DFT results

[HSE06] Ba2Sr2Pd (space group P4/mmm), neutral Pd vacancy, 30-atom cell, from the pure elements (remark: doubtful: it includes the strain energy of another functional's geometry): E_f = 1.4 eV
[PBEsol] SnGe13 (tin germanide) (space group P1), point defect Sn_i^{0}, 28-atom supercell, Sn-rich conditions (remark: doubtful: a label or description may not fit the structure that was computed): E_f = 3.2 eV
[PBEsol] intermetallic ScPd5In4 (space group P4/mmm), point defect In_Sc^{0}, vs. pure elements, 40 atoms/cell: E_f = 0.7 eV
[BEEF-vdW] intermetallic MgY3Ag4 (space group P4/mmm), point defect v_Ag^{0}, vs. pure elements, 32 atoms/cell (remark: doubtful: it includes the strain energy of another functional's geometry): E_f = 1.2 eV
[r2SCAN] intermetallic Y4ZnGa3 (space group Pmm2), point defect Zn_Y^{0} (next to 6 Ga and 1 Zn), vs. pure elements, 32 atoms/cell: E_f = 2.1 eV
[PET-MAD-S 1.6 (machine-learned potential)] intermetallic W2Ir9Pt (space group P4/mmm), point defect W_Ir^{0} (site 3 of 4), vs. pure elements, 48 atoms/cell: E_f = 0.7 eV
[LDA] intermetallic TiCu2Al3 (space group Pm), point defect Ti_Al^{0} (site 1 of 3), vs. pure elements, 24 atoms/cell (remark: doubtful: it includes the strain energy of another functional's geometry): E_f = 0.2 eV
[PBEsol] ZrCuAl (space group P-6m2), neutral Cu-on-Al antisite, 36-atom cell, from the pure elements: E_f = 1.2 eV
[HSE06] TaCuGe (tantalum copper germanide) (space group Pnma), point defect v_Ge^{0}, vs. pure elements, 24 atoms/cell (remark: doubtful: it includes the strain energy of another functional's geometry): E_f = 2.2 eV
[r2SCAN] SrRu2SiP (space group I4mm), point defect P_Ru^{0}, vs. pure elements, 25 atoms/cell: E_f = 2.6 eV
[PBEsol] Cs2Cu3HfF12 (cesium copper hafnium fluoride) (space group R-3m), point defect Cu_i^{0}, vs. pure elements, 36 atoms/cell (remark: not the ground state): E_f = 0.7 eV
[N12] Zr4Ru7Si6 (zirconium ruthenium silicide) (space group Im-3m), point defect Si_Ru^{0} (12-fold site), vs. pure elements, 34 atoms/cell (remark: doubtful: it includes the strain energy of another functional's geometry): E_f = -1.1 eV
[HSE06] RbTlClBr (space group P4/mmm), point defect Cl_Br^{0}, vs. pure elements, 32 atoms/cell (remark: doubtful: it includes the strain energy of another functional's geometry): E_f = -0.3 eV
[LDA] Co4AgSe8 (cobalt silver selenide) (space group I-4m2), point defect Se_i^{0}, vs. pure elements, 26 atoms/cell (remark: doubtful: it includes the strain energy of another functional's geometry): E_f = 0.2 eV
[r2SCAN] CsRb2Au3As2 (space group R-3m), neutral As vacancy, 32-atom cell, from the pure elements (remark: doubtful): E_f = 2.6 eV
[PET-OMAD-S (machine-learned potential)] intermetallic Hf3TaRu4 (space group P4/mmm), point defect v_Ru^{0} (14-fold site), vs. pure elements, 32 atoms/cell: E_f = 2.6 eV
[TM] PbSn4Se5 (lead tin selenide) (space group C2/m), point defect v_Se^{0} (next to 1 Pb and 5 Sn), vs. pure elements, 30 atoms/cell (remark: doubtful: it includes the strain energy of another functional's geometry): E_f = 2.2 eV
[r2SCAN+D3(BJ)] CdSnO2 (cadmium tin oxide) (space group Pmm2), point defect Cd_Sn^{0} (site 1 of 2), vs. pure elements, 24 atoms/cell (remark: doubtful: a label or description may not fit the structure that was computed): E_f = 1.3 eV
[HSE06] Mo2CSi (space group P-6m2), neutral Si vacancy, 36-atom cell, from the pure elements (remark: doubtful: it includes the strain energy of another functional's geometry): E_f = 1.9 eV
[r2SCAN+rVV10] Sn3Ge5Se5Te3 (space group Pm), point defect v_Sn^{0} (next to 2 Se and 1 Te), vs. pure elements, 32 atoms/cell: E_f = 1.7 eV
[r2SCAN] In2Ga6N7Sb (space group Pm), point defect In_i^{0}, vs. pure elements, 32 atoms/cell: E_f = 0.0 eV
[WC] LaAgGeTe3 (space group P2_1/m), point defect Ge_Te^{0} (next to 1 Ag, 2 Ge and 3 La), vs. pure elements, 24 atoms/cell (remark: doubtful: it includes the strain energy of another functional's geometry): E_f = 2.4 eV
[LDA] Si11C (space group Pmm2), neutral Si vacancy (site 7 of 7), 48-atom cell, Si-rich (remark: doubtful: it includes the strain energy of another functional's geometry): E_f = 1.8 eV
[PBEsol+D3(BJ)] Mg2Pb3S4Se (space group C2/m), neutral Pb vacancy (next to 3 S and 3 Se), 30-atom cell, from the pure elements (remark: doubtful: it includes the strain energy of another functional's geometry): E_f = 2.4 eV
[PBEsol] CdHg5Se2Te4 (space group Cm), point defect Se_i^{0}, vs. pure elements, 36 atoms/cell: E_f = 1.2 eV
[rVV10] HfZrSe2Te2 (space group P-3m1), neutral Hf-on-Zr antisite, 48-atom cell, from the pure elements: E_f = 0.2 eV
[LDA] Sb3Te2S (space group P-3m1), point defect B_i^{0}, vs. pure elements, 48 atoms/cell (remark: doubtful: it includes the strain energy of another functional's geometry): E_f = 2.5 eV
[HSE06] La4RhO7 (lanthanum rhodium oxide) (space group C2/m), point defect v_O^{0} (site 3 of 4), vs. pure elements, 36 atoms/cell (remark: doubtful: it includes the strain energy of another functional's geometry): E_f = 1.9 eV
[PBEsol] In6N5As (space group Cm), neutral N vacancy (site 3 of 3), 36-atom cell, from the pure elements: E_f = 0.8 eV
[r2SCAN] In3NP2 (space group Cm), point defect v_In^{0} (site 4 of 6), vs. pure elements, 36 atoms/cell: E_f = 2.9 eV
[r2SCAN] Ge3Si2 (space group I-4m2), neutral Ge vacancy (site 4 of 4), 30-atom cell, Ge-rich: E_f = 4.0 eV
[BEEF-vdW] Pt6Ge3Si (space group C2/m), point defect Ge_Pt^{0} (next to 3 Ge, 5 Pt and 2 Si), vs. pure elements, 30 atoms/cell (remark: doubtful: it includes the strain energy of another functional's geometry): E_f = 1.8 eV